{"formula": "CH3CH2CHC adsorbed on the Ru (10-11) facet", "xc": "rev-vdW-DF2", "net Bader charge of the adsorbate [e]": -0.58, "work function shift on adsorption at 1 adsorbate per 0.93 nm² [eV]": -0.51, "highest harmonic vibrational frequency of the adsorbate [cm⁻¹]": 3014}